Calculated properties

- Cu2V3W5 (space group P-3): r2SCAN (remark: the magnetic order is undecided) net magnetization 0.0 μ_B/atom
- CaN2Ni (space group Amm2): r2SCAN net magnetization 0.0 μ_B/atom